| Crystal | Symmetry | System | Theory | Remark | Result |
|---|---|---|---|---|---|
| IGZO (ZnInGaO4) | R3m | substitutional phosphorus impurity at the indium site (P_{In}), ordered structure, +2 charge state | PBEsol | its small supercell probably lowers the symmetry | P–O distance (6th nearest O atom) 1.82 Å; spring constant along the line from phosphorus to the 6th closest oxygen atom -0.6 eV/Å² |
| alpha-aluminum(III) oxide | R-3c | substitutional phosphorus impurity at the oxygen site (P_{O}), relaxed off-site P, interstitial–vacancy-like configuration, defect charge +5 | PBEsol | - | distance r(P–O) to the 2 nearest O atoms adjacent to P or to its site before relaxation 1.56 Å; P–O stretching force constant for the 2 nearest O atoms among the neighbors of P and of its initial site 32.7 eV/Å²; distance r(P–Al) to the 2 nearest Al atoms adjacent to P or to its site before relaxation 2.88 Å; P–Al stretching force constant for the 2 nearest Al atoms among the neighbors of P and of its initial site 2.2 eV/Å²; P–Al distance (3rd to 4th nearest Al among the neighbors of P and of its initial site) 2.94 Å; stretching constant k(P–Al) for the 3rd–4th nearest Al among atoms neighboring P or its starting site 3.2 eV/Å² |